DFT results

formula & system & method & remark & Bader charge of Al (ground state) [e] & Bader charge of Al (with the core hole, counting its charge) [e] \\
\hline
bare α-Al2O3(0001) & surface Al atom (bonded to 5 O; 0.7 Å below the adsorbate-free surface's top heavy atom) beside reacted SiF2 (split into Si (on O) and 2 × F (on Al)), coverage 0.73 per nm² & r2SCAN on r2SCAN+rVV10 geometries & other products may be lower & 2.48 & 2.92 \\